DFT results

Compound & System & Theory & Remark & Isotropic ¹⁴N hfcc [MHz] & ¹⁴N anisotropic hyperfine constant b (A∥ = a + 2b) [MHz] & ¹⁴N quadrupole coupling constant e²qQ/h [MHz] & Quadrupolar asymmetry parameter η_Q & Spin density integrated over the atom's Voronoi cell [electrons] & s-projected spin magnetization within the atom's PAW sphere [electrons] \\
\hline
h-boron nitride & (V_B + C_N) complex, at the measured lattice, charge -1, spin 1/2, about C1 symmetry, nucleus: N with 3 B at 1.44 to 1.47 Å, 2.79 Å from the atom with the most spin & HSE06 hybrid DFT & a lower, rearranged state exists & 0.69 & 1.54 & -0.58 & 0.39 & 0.028 & 0.001 \\